## skutterudite Sn3Ir2Te3
r2SCAN+rVV10 results
shear modulus: 59 GPa
modulus of elasticity: 147 GPa

## ScTi3C3N (P4/nmm)
r²SCAN results
mean atomic volume: 10.4 Å3/atom

## NiVO3 (No. 2)
r²SCAN results
D_calc: 5.42 g/cm3
energy relative to competing phases: 21 meV atom⁻¹

## LiCa2AsSe (10-12) surface (No. 194)
r2SCAN+rVV10 results
remark: perhaps lowered by a distortion
surface energy γ: 1.04 J/m²